orthorhombic CaMn2AsN (Cmcm) | r2SCAN shifted to the HSE06 gap | calculated onset above band gap 0.11 eV | onset of direct absorption at 10 per μm 2.25 eV | direct absorption at 589 nm 8.2 per μm | efficiency of an ideal solar cell 0.5 μm thick by direct absorption 28.1 %
trigonal BaVMo2O8 (P-3m1) | r2SCAN+U shifted to the HSE06 gap | calculated onset above band gap 0.14 eV | onset of direct absorption at 10 per μm 2.06 eV | direct absorption at 589 nm 20 per μm | efficiency of an ideal solar cell 0.5 μm thick by direct absorption 21.8 %
Eu2H2BrCl (P4mm) | r2SCAN shifted to the HSE06 gap | calculated onset above band gap 0.07 eV | onset of direct absorption at 10 per μm 3.22 eV | direct absorption at 589 nm 0.00 per μm | efficiency of an ideal solar cell 0.5 μm thick by direct absorption 12.0 %
Ba2MnInS5 (Cmc21) | r2SCAN+rVV10 shifted to the HSE06 gap | calculated onset above band gap 0.15 eV | onset of direct absorption at 10 per μm 1.16 eV | direct absorption at 589 nm 12 per μm | efficiency of an ideal solar cell 0.5 μm thick by direct absorption 26.6 %
orthorhombic Tl2VBr2Cl4 (Immm) | r2SCAN+U+rVV10 shifted to the HSE06 gap | calculated onset above band gap 0.45 eV | onset of direct absorption at 10 per μm 2.37 eV | direct absorption at 589 nm 1.5 per μm | efficiency of an ideal solar cell 0.5 μm thick by direct absorption 17.1 %
tetragonal FrSrSb (P4/nmm) | r2SCAN+rVV10 shifted to the HSE06 gap | calculated onset above band gap 0.45 eV | onset of direct absorption at 10 per μm 2.25 eV | direct absorption at 589 nm 1.3 per μm | efficiency of an ideal solar cell 0.5 μm thick by direct absorption 15.9 %
tetragonal CdBeSe2 (P-4m2) | r2SCAN shifted to the HSE06 gap | calculated onset above band gap 0.05 eV | onset of direct absorption at 10 per μm 3.71 eV | direct absorption at 589 nm 0.00 per μm | efficiency of an ideal solar cell 0.5 μm thick by direct absorption 11.4 %
LiTlZn2O4 (I-42m) | r2SCAN shifted to the HSE06 gap | calculated onset above band gap 0.01 eV | onset of direct absorption at 10 per μm 2.31 eV | direct absorption at 589 nm 7.9 per μm | efficiency of an ideal solar cell 0.5 μm thick by direct absorption 25.8 %
rhombohedral RbAsPo2 (R-3m) | r2SCAN+rVV10 shifted to the HSE06 gap | calculated onset above band gap 0.22 eV | onset of direct absorption at 10 per μm 1.07 eV | direct absorption at 589 nm 62 per μm | efficiency of an ideal solar cell 0.5 μm thick by direct absorption 8.3 %
WMo2S6 (P-6m2) | r2SCAN+rVV10 shifted to the HSE06 gap | calculated onset above band gap 0.68 eV | onset of direct absorption at 10 per μm 2.27 eV | direct absorption at 589 nm 0.76 per μm | efficiency of an ideal solar cell 0.5 μm thick by direct absorption 13.7 %
trigonal Mg2Al2Te5 (P-3m1) | r2SCAN+rVV10 shifted to the HSE06 gap | calculated onset above band gap 0.83 eV | onset of direct absorption at 10 per μm 3.02 eV | direct absorption at 589 nm 0.82 per μm | efficiency of an ideal solar cell 0.5 μm thick by direct absorption 15.8 %
Ba5Sb2OSe (P4/mmm) | r2SCAN+rVV10 shifted to the HSE06 gap | calculated onset above band gap 0.04 eV | onset of direct absorption at 10 per μm 1.96 eV | direct absorption at 589 nm 13 per μm | efficiency of an ideal solar cell 0.5 μm thick by direct absorption 31.0 %